Calculated properties

crystal; symmetry; case; experimental value; theory; remark; result
Be2H3BO5; P1, no. 1; neutral vacancy on the oxygen sublattice (VO) (site 2 of 5), 33 atoms/cell; -; HSE06+D3(BJ); -; "computed maximum bandgap in the neighbourhood of the Fermi energy 5.728 eV; computed electronic gap between occupied and empty levels 5.728 eV"
NiCu8Al3; C2; Li substituting for Cu (site 5 of 5), 1 in 32; -; DFT (r2SCAN); -; substitution energy 0.11 eV
ordered HfSi0.5Ge0.5O4; I-4m2, no. 119; -; -; hybrid DFT (HSE06); -; "ρ 7.320 g/cm^3; avg. NN distance r_NN 1.750 Å; cell parameter a 6.607 Å; c lattice constant 6.086 Å; mean separation ⟨d⟩ between silicon and its 4 closest neighbors 1.629 Å; mean separation ⟨d⟩ between germanium and its 4 closest neighbors 1.728 Å"
Mg-La-Zn-In compound MgLaZnIn2; I-4m2, no. 119; neutral vacancy on the indium sublattice (VIn), 25 atoms/cell; -; r2SCAN+SOC; -; density of states within about 0.4 eV of the Fermi energy 0.441 states/eV per atom
yttrium hexaboride; Pm-3m, no. 221; palladium incorporated on the yttrium sublattice (PdY), 1 out of 4; -; DFT (r2SCAN); doubtful; substitution energy 3.92 eV
Bi2Te3-type diindium tritelluride; R-3m, no. 166; niobium incorporated on the indium sublattice (NbIn), 1 out of 14; -; BEEF-vdW; doubtful: it includes the strain energy of another functional's geometry; substitution energy -0.22 eV
SRO; Imma, no. 74; -; SrRuO3 (Pnma): band gap = 0 eV (a metal, no gap); SCAN; -; computed band gap 0.00 eV
tantalum niobium vanadium carbide Ta3NbV2C3; Cm, no. 8; neutral vacancy on the tantalum sublattice (v_Ta) (site 3 of 3), 27-atom cell, μ_i = μ_i(pure element); -; rev-vdW-DF2; doubtful: it includes the strain energy of another functional's geometry; formation enthalpy 5.08 eV
Cr2Cu2SbS6; C2/m; -; -; DFT (r2SCAN); -; "S-wave velocity of the polycrystalline material 2.084 km/s; elastic Debye temperature θ_D 252.0 K"
Sr-Au-Bi compound SrAuBi; P-6m2, no. 187; (11-20) facet, t_film = 9.5 Å; -; r2SCAN+D3(BJ)-ATM; -; γ_surf 0.75 J m-2
Pd-Ag-Cu compound Pd3AgCu2; P4/mmm, no. 123; neutral copper antisite on the palladium site (CuPd) (8-fold site), 24-atom cell, μ_i = μ_i(pure element); -; AM05; doubtful: it includes the strain energy of another functional's geometry; formation enthalpy 0.03 eV
La2NiS; Cmcm; (001) surface, 6.2 Å film; -; HISS; doubtful; density of states within about 0.2 eV of the Fermi energy 0.339 states/eV per atom
indium chromium oxide InCrO2; R-3m, no. 166; (11-20) facet, t_film = 6.0 Å; -; DFT (LDA); -; "spin polarization around the Fermi energy 62.71 %; largest single-site spin moment (m_max) 2.901 μ_B"
strontium iridium silicide SrIrSi; P2_13, no. 198; -; -; hybrid DFT (HSE06); -; computed band gap 0.00 eV
cadmium zinc selenide CdZn2Se3; P3m1, no. 156; copper incorporated on the zinc sublattice (CuZn) (site 1 of 2), 1 out of 8; -; B3LYP; -; computed electronic gap between occupied and empty levels 0.000 eV
Zr-Co-Ga compound Zr4CoGa; P4/mcc, no. 124; neutral zirconium antisite on the gallium site (ZrGa), 24 atoms/cell; -; HSE03; -; density of states within about 0.4 eV of the Fermi energy 0.998 states/eV per atom
barium hafnium oxide Ba2Hf3O8; C2/m, no. 12; -; -; vdW-DF; -; "computed maximum bandgap in the neighbourhood of the Fermi energy 4.325 eV; computed electronic gap between occupied and empty levels 4.325 eV"
neptunium iridium silicide NpIr2Si2; P4/nmm, no. 129; neutral vacancy on the iridium sublattice (VIr) (5-fold site), 40 atoms/cell; -; TM; not the ground state; "density of states within about 0.4 eV of the Fermi energy 0.990 states/eV per atom; spin polarization around the Fermi energy 46.80 %; total spin moment per cell 27.84 μ_B; largest single-site spin moment (m_max) 3.420 μ_B"
calcium zinc oxide Ca5ZnO6; C2/m, no. 12; bismuth incorporated on the zinc sublattice (BiZn), 1 out of 4; -; r2SCAN+D3(BJ); -; substitution energy 3.38 eV
magnesium sulfide MgS2; Pa-3, no. 205; (001) facet, t_film = 12.1 Å; -; hybrid DFT (HSE06); -; ionization potential (IP) 6.20 eV
HfMoCN; P31m; Bi substituting for Mo (3-fold site), 1 in 9; -; PET-OMAD-S (machine-learned potential); -; substitution energy 2.97 eV
La-Ir-Al-Ga compound La2Ir2AlGa2; Cm, no. 8; -; -; PET-OMAD-S (machine-learned potential); -; atomic volume 20.2 Å³/atom
cadmium mercury telluride Cd2HgTe3; Cmc2_1, no. 36; -; -; WC; doubtful: it includes the strain energy of another functional's geometry; alloy formation enthalpy from the P63mc parent compounds HgTe and CdTe 3.002 meV atom⁻¹
lanthanum nickel antimonide LaNiSb; P6_3/mmc, no. 194; (11-20) facet, t_film = 10.9 Å; -; r2SCAN+rVV10; -; γ_surf 1.36 J m-2
titanium trialuminide; Fmmm, no. 69; -; -; DFT (LDA); -; density of states within about 0.4 eV of the Fermi energy 0.454 states/eV per atom
Ir-Co-Al compound Ir2CoAl; P3m1, no. 156; (11-20) facet, t_film = 6.8 Å; -; DFT (LDA); -; net magnetization 0.32 μ_B/atom
Pt2Ni5Al7; P2/m; -; -; DFT (r2SCAN); -; mean separation ⟨d⟩ between nickel and its 8 closest neighbors 2.502 Å
Ti-Cr-Ir compound Ti2CrIr; P4/mmm, no. 123; manganese incorporated on the chromium sublattice (MnCr), with 25% manganese; -; WC; doubtful; "total spin moment per cell 0.894 μ_B; largest single-site spin moment (m_max) 0.350 μ_B"
Rh-Al compound Rh3Al; I4/mmm, no. 139; (100) facet, t_film = 3.8 Å; -; hybrid DFT (HSE06); doubtful: it includes the strain energy of another functional's geometry; γ_surf 2.51 J m-2
LuAuAl; P31m; -; -; DFT (r2SCAN); -; density of states within about 0.4 eV of the Fermi energy 0.453 states/eV per atom
Co-Cu-Al compound Co2CuAl3; P4/mmm, no. 123; (101) facet, t_film = 8.1 Å; -; DFT (PBEsol); -; net magnetization 0.12 μ_B/atom
Ag9Cu; Pmmm; (110) surface, 9.3 Å film; -; hybrid DFT (HSE06); -; computed band gap 0.00 eV